Calculated properties

| crystal | space group | case | theory | remark | electron affinity [eV] |
|---|---|---|---|---|---|
| ordered Sn0.5Ge0.5S2 | - | neutral Sn-site vacancy (V_Sn) in a sheet, 24-atom cell | DFT (PBE) | - | 4.61 |
| Sn4S3Se | Pm | sheet, 1 layer | HSE06@PBE | doubtful | 3.15 |
| monoclinic CaMgO4(0 0 1) slab | No. 14 | 5.2 Å film | DFT (PBEsol) | - | 1.54 |
| rutile GeO2 | P42/mnm | (110) surface, 12.5 Å film | DFT (PBE) | - | 6.14 |
| trigonal HfSSe | No. 156 | sheet, 3 layers | hybrid DFT (HSE06) | doubtful | 4.82 |
| monoclinic BiSb3SeTe5 | No. 8 | sheet, 1 layer | r2SCAN+rVV10 | - | 4.25 |
| rhombohedral ordered In0.4Al0.6Sb(11-20) slab | No. 160 | 6.7 Å film | DFT (LDA) | - | 4.89 |
| trigonal Al3As2P(11-20) slab | No. 156 | 6.0 Å film | HSEsol | - | 4.92 |